Computed values

Crystal; Symmetry; Method; Density of states within about 0.2 eV of the Fermi level [states/eV per atom]; Shear modulus (Hill average) [GPa]; Young's modulus (Hill average) [GPa]; Elastic constant C11 [GPa]; Elastic constant C12 [GPa]; Elastic constant C13 [GPa]
BIn₃PSb₃; R3m; PBEsol; 0.109; 24.95; 64.88; 82.47; 36.38; 33.99